Simulation summary

When a neutral Cu vacancy in BaYCu2O5 in P4/mmm (36-atom cell) is calculated with r2SCAN, the mean density of states in a window of roughly ±0.4 eV centred on EF is 0.434 states/eV per atom.
When C incorporated on the B sublattice in Pd₃B in Pnma, orthorhombic (x_C = 25%) is calculated with LDA, the mean density of states in a window of roughly ±0.4 eV centred on EF is 0.417 states/eV per atom.
When Hf4ZrC5 in R-3m is calculated with PBEsol, the mean density of states in a window of roughly ±0.4 eV centred on EF is 0.148 states/eV per atom.
When a neutral Fe vacancy (next to 4 Fe and 4 Sn) in Fe₃Sn in Fm3̄m, cubic (32-atom host supercell) is calculated with PBEsol, the mean density of states in a window of roughly ±0.4 eV centred on EF is 0.888 states/eV per atom, the spin polarisation of the electronic states near the Fermi level is -38.28 %, the total magnetic moment per cell is 48.33 Bohr magnetons and the largest atomic spin magnetic moment is 2.580 Bohr magnetons.
We ran PBEsol on Mg₃CdMnZnO₆ in Cm, monoclinic and found that its mean density of states in a window of roughly ±0.4 eV centred on EF is 0.063 states/eV per atom, its spin polarisation of the electronic states near the Fermi level is 66.65 %, its largest atomic spin magnetic moment is 4.298 Bohr magnetons and its energy relative to the composition-weighted average of Mg₃CdZn₂O₆ and Mg₃CdMn₂O₆ in their Cm forms is -1.234 meV per atom.
We ran r2SCAN on a neutral Ta vacancy (16-fold site) in TaWCSi in P1̄, triclinic (biaxially strained by +1.2% in the (001) plane (ordered-cell indices), supercell of 24 atoms) and found that its mean density of states in a window of roughly ±0.4 eV centred on EF is 0.371 states/eV per atom.
We ran PBE on a neutral N interstitial in CsCl-type ruthenium monoaluminide (32-atom host supercell) and found that its mean density of states in a window of roughly ±0.4 eV centred on EF is 0.673 states/eV per atom.
When LaPt₂Si₂ in P4/nmm, tetragonal is calculated with LDA, the mean density of states in a window of roughly ±0.4 eV centred on EF is 0.504 states/eV per atom.
When Bi incorporated on the Si sublattice (site 3 of 3) in Pt₄Si₃Ge in Pm, monoclinic (with 16.7% bismuth and -3% equibiaxial strain parallel to (001) in the ordered crystal's frame) is calculated with PBE, the mean density of states in a window of roughly ±0.4 eV centred on EF is 0.378 states/eV per atom.
We ran r2SCAN+SOC on TaWN₂ in Pmm2, orthorhombic and found that its mean density of states in a window of roughly ±0.4 eV centred on EF is 0.364 states/eV per atom.
When Nb substituting for Ta in Ta3Pb in Pm-3n (8.33% Nb) is calculated with PBEsol (remark: doubtful), the mean density of states in a window of roughly ±0.4 eV centred on EF is 0.896 states/eV per atom.
When Hf₃Ni₂Si₃ in Cmcm, orthorhombic is calculated with PBEsol, the mean density of states in a window of roughly ±0.4 eV centred on EF is 0.484 states/eV per atom.
When a neutral La vacancy in a sheet of LaTe3 (32-atom cell) is calculated with PBE (remark: doubtful), the mean density of states in a window of roughly ±0.4 eV centred on EF is 0.457 states/eV per atom.
We ran PBE on rock-salt lutetium monoselenide and found that its mean density of states in a window of roughly ±0.4 eV centred on EF is 0.497 states/eV per atom.
When a neutral native O interstitial in LiTi₂O₄ in I4₁/amd, tetragonal (28-atom host supercell) is calculated with PBEsol, the mean density of states in a window of roughly ±0.4 eV centred on EF is 0.227 states/eV per atom.
When Mn substituting for Ti in Sr2TiNbO6 in P4/mmm (1 in 4) is calculated with PBEsol (remark: doubtful: the cell isn't fully relaxed), the mean density of states in a window of roughly ±0.4 eV centred on EF is 0.244 states/eV per atom, the spin polarisation of the electronic states near the Fermi level is 11.95 %, the total magnetic moment per cell is 2.999 Bohr magnetons and the largest atomic spin magnetic moment is 3.094 Bohr magnetons.